Simulation summary

Q: What does r²SCAN with spin–orbit coupling give for RbLi2TaSe4 in Ama2?
A: The spin splitting of the valence band is 0.00 meV, the k-linear spin-splitting coefficient of the valence band is 0.05 eV Å, the spin-splitting energy ΔE (CB) is 43 meV and the conduction-band spin-splitting coefficient α is 0.22 eV Å.

Task: estimate the r²SCAN+U result for Rb(UO2)2(C2O4)2(OH)·2H2O in P21/m.
Answer: magnetization M 0.0 Bohr magnetons per atom